Formula, Space group, Method, Remark, ΔH_mix relative to TlBiCl4 (Cmmm) and TlAsCl4 (Cmmm) [meV atom⁻¹]
Tl2BiAsCl8, Immm, LDA, doubtful: it includes the strain energy of another functional's geometry, -1.220